First-principles data

[PET-MAD-S 1.6 (machine-learned potential)] trigonal Si₄Ge₂CSn [No. 156], P3m1 configuration, 23% heteroatomic pairs: average volume per atom = 20 Å3/atom
[vdW-DF-cx] In2AuAlSb4 [P-4m2], on the lattice of In2GaAlSb4: DOS near E_F (about ±0.2 eV) = 0.436 states/eV per atom
[DFT-PBEsol] trigonal Ca₃SiS [No. 156]: calculated band gap = 0.7 eV
[GFN1-xTB (tight binding)] trigonal NbWS₃Se [No. 156], ε_biax = -1% in the (0001) plane: DOS near E_F (about ±0.2 eV) = 0.738 states/eV per atom, strain energy E_s = 1.791 meV atom⁻¹, avg. in-plane stress (+ = tension) = -1.771 GPa
[DFT (LDA)] Sr2BiNbO6 [I4/m]: CBM effective mass = 0.55 m0
[SCAN] AlBN2 [P3m1], -2.4% biaxial strain in the (0001) plane, other dimensions held: strain energy E_s = 20.24 meV atom⁻¹, avg. in-plane stress (+ = tension) = -16.81 GPa
[DFT (LDA)] orthorhombic TaWN₂ [No. 44]: DOS near E_F (about ±0.2 eV) = 0.351 states/eV per atom, avg. Fermi velocity v_F = 5.409 10⁵ m/s
[r²SCAN+SOC] Ti3NbO8 [P2/m], +3% biaxial strain in the (100) plane, other dimensions held: calculated band gap = 0.0 eV